DFT results

amorphous In-Ga oxide (In:Ga = 1:2), O atom (bonded to 1 In and 2 Ga at 1.90 to 2.15 Å), defect-free, quenched sample 5 / r²SCAN (remark: such values missed their lab check; a learned potential made the glass) / ¹⁷O C_Q 3.08 MHz / EFG asymmetry parameter η 0.82